Simulation summary

Q: What does N12 give for Y4Ni8AlGaGe6 (I-42m) (remark: doubtful: it includes the strain energy of another functional's geometry)?
A: The energy of mixing ΔE_mix (reference states: Y2Ni4GaGe3 and Y2Ni4AlGe3, both in space group P-4m2) is -0.429 meV atom⁻¹.